Compound  System  Functional  Remark  E_m of the substitutional Ge–Ru vacancy pair along [2-1-10] [eV]  E_m of the substitutional Ge–Ru vacancy pair along [01-10] [eV]
Ge transport along the coincidence interface of Ru(0001) with TiN(111), Ti-terminated  16:13 coincidence cell, rotation angle 13.9°, TiN strained by 0.3% and 0.3%  RPBE  the same calculation in r2SCAN missed its lab check; an idealized interface  2.08  2.08